CsNbB$_2$O$_6$ in Pmn2$_1$, no. 31, self-trapped hole by r2SCAN → self-trapping energy E$_{ST}$ 0.85 eV, trap level above the valence band edge 2.51 eV, lattice distortion energy 1.66 eV, activation energy for hopping 0.39 eV
RbH$_2$I$_3$O$_9$ in P1, no. 1, self-trapped hole by r2SCAN → self-trapping energy E$_{ST}$ 0.75 eV, trap level above the valence band edge 2.22 eV, lattice distortion energy 1.47 eV
PtS in P4$_2$/m, no. 84, self-trapped hole by r2SCAN (remark: no self-trapped carrier was found) → self-trapping energy E$_{ST}$ 0.00 eV
ordered AgGaSe$_{0.5}$S$_{1.5}$ in C2, no. 5, self-trapped hole by r2SCAN (remark: no self-trapped carrier was found) → self-trapping energy E$_{ST}$ 0.00 eV